PBEsol gives the neutral V$_{Si}$ defect (site 1 of 2) in Sn$_2$Si$_3$C$_2$Ge$_3$ (No. 5) (calculated in a cell of 30 atoms) a DOS near E$_F$ (about ±0.4 eV) of 0.254 states/eV per atom.
HISS gives Sc$_3$MgS (No. 221) a DOS near E$_F$ (about ±0.4 eV) of 0.551 states/eV per atom.
PBEsol gives a neutral Mg-on-Y antisite in MgY3N (Pm-3m) (40-atom cell) a DOS near E$_F$ (about ±0.4 eV) of 0.843 states/eV per atom.
r²SCAN+SOC predicts that the C$_{B}$ defect in Rh$_3$YB$_2$ (No. 191) (1 out of 12) has a DOS near E$_F$ (about ±0.4 eV) of 0.349 states/eV per atom.
HSE06 predicts that the Ge$_{P}$ defect in NiAs-type AlP (1 out of 24) has a DOS near E$_F$ (about ±0.4 eV) of 0.132 states/eV per atom.
PBEsol gives a neutral Pt vacancy in NbPt (P4/mmm) (32-atom cell) a DOS near E$_F$ (about ±0.4 eV) of 0.670 states/eV per atom.
HSE06 gives Al substituting for Ge (next to 4 Ge and 4 Zr) in ZrAuGe2 (P4/nmm) (1 in 16) a DOS near E$_F$ (about ±0.4 eV) of 0.369 states/eV per atom.
vdW-DF3-opt1 predicts that the neutral Au$_{i}$ defect in AuSrF$_4$ (No. 140) (calculated in a cell of 24 atoms) has a DOS near E$_F$ (about ±0.4 eV) of 0.285 states/eV per atom.
r²SCAN gives W substituting for Ta in Ta2N (P-31m) (1 in 18) a DOS near E$_F$ (about ±0.4 eV) of 0.382 states/eV per atom.
PBEsol+SOC predicts that PbCoGdSi$_2$ (No. 42) has a DOS near E$_F$ (about ±0.4 eV) of 0.739 states/eV per atom, a largest on-site spin moment of 6.677 μ_B and a magnitude of the largest atomic orbital magnetic moment of 0.128 μ_B.
r²SCAN predicts that TiCrAs (P-62m) has a DOS near E$_F$ (about ±0.4 eV) of 0.708 states/eV per atom.
PBEsol predicts that the neutral V$_{O}$ defect (next to 3 Fe and 1 Mn) in Fe$_4$ZnMnO$_8$ (No. 216) (calculated in a cell of 28 atoms) has a DOS near E$_F$ (about ±0.4 eV) of 0.659 states/eV per atom, a spin polarisation in the vicinity of the Fermi level of -81.08 %, a net spin magnetic moment per cell of 18 μ_B and a largest on-site spin moment of 3.855 μ_B.
MS-PBEl gives the Sn$_{Sb}$ defect in half-Heusler PdMgSb (Sn doping level: 5%) a DOS near E$_F$ (about ±0.4 eV) of 0.383 states/eV per atom.
r²SCAN+SOC gives the Ti$_{Ta}$ defect (site 1 of 2) in MoW$_5$Ta$_4$ (No. 123) (1 out of 16) a DOS near E$_F$ (about ±0.4 eV) of 0.632 states/eV per atom.
r²SCAN gives the Sc$_{Ti}$ defect (site 2 of 2) in Ti$_3$Zr$_2$C$_5$ (No. 71) (1 out of 15) a DOS near E$_F$ (about ±0.4 eV) of 0.152 states/eV per atom.
r²SCAN+rVV10 gives Bi substituting for Ta in Ta2Pt3S2Se8 (P-1) (1 in 4) a DOS near E$_F$ (about ±0.4 eV) of 0.188 states/eV per atom.
PBEsol predicts that the neutral V$_{H}$ defect (5-fold site) in GdH$_3$ (No. 165) (calculated in a cell of 24 atoms) has a DOS near E$_F$ (about ±0.4 eV) of 0.246 states/eV per atom, a net spin magnetic moment per cell of 42.63 μ_B and a largest on-site spin moment of 6.859 μ_B.
HSE06 gives the Be$_{O}$ defect (site 1 of 2) in Ni$_4$SrO$_8$ (No. 166) (1 out of 16) (remark: doubtful: the cell isn't fully relaxed) a DOS near E$_F$ (about ±0.4 eV) of 0.071 states/eV per atom, a spin polarisation in the vicinity of the Fermi level of -2.39 %, a net spin magnetic moment per cell of 6.995 μ_B and a largest on-site spin moment of 1.732 μ_B.
r²SCAN predicts that Al$_2$AuTi (No. 123) has a DOS near E$_F$ (about ±0.4 eV) of 0.451 states/eV per atom.
LDA gives the Ta$_{Y}$ defect in Ir$_2$Y (No. 194) (Ta doping level: 25%) a DOS near E$_F$ (about ±0.4 eV) of 0.681 states/eV per atom.
r²SCAN+D3(BJ) predicts that Mo$_2$Ti$_2$S$_7$Te (No. 156) has a DOS near E$_F$ (about ±0.4 eV) of 0.300 states/eV per atom, a spin polarisation in the vicinity of the Fermi level of 25.29 % and a largest on-site spin moment of 0.491 μ_B.
r²SCAN+rVV10+SOC predicts that the Ge$_{In}$ defect (site 2 of 3) in In$_4$Zn$_3$La$_2$Mg (No. 21) (1 out of 12) has a DOS near E$_F$ (about ±0.4 eV) of 0.314 states/eV per atom.
r²SCAN predicts that the neutral Vac$_{Ni}$ defect (next to 7 Si and 1 V) in Ni$_2$CoV$_2$Si$_4$ (No. 156) (calculated in a cell of 36 atoms) has a DOS near E$_F$ (about ±0.4 eV) of 0.547 states/eV per atom.
vdW-DF3-opt1 gives ZrCo$_2$Si$_2$ (No. 139) a DOS near E$_F$ (about ±0.4 eV) of 0.562 states/eV per atom.